Simulation summary

| compound | symmetry | system | theory | result |
|---|---|---|---|---|
| baddeleyite-type HfO2 | - | nickel interstitial (Ni_i), charge +2 | PBEsol | d_Ni–O (4 nearest O) 1.85 Å; Ni–O stretching force constant for the 4 nearest O neighbors 11.7 eV/Å²; d_Ni–Hf (2 nearest Hf) 2.50 Å; Ni–Hf stretching force constant for the 2 nearest Hf neighbors 6.6 eV/Å² |
| MgO | Fm-3m | nickel substituting for magnesium (Ni_Mg), charge +2 | r2SCAN | d_Ni–O (6 nearest O) 1.93 Å; Ni–O stretching force constant for the 6 nearest O neighbors 5.7 eV/Å² |
| bixbyite In2O3 | - | nickel substituting for indium (Ni_In), S6-symmetric In site, charge +1 | r2SCAN | d_Ni–O (6 nearest O) 1.95 Å; Ni–O stretching force constant for the 6 nearest O neighbors 4.3 eV/Å² |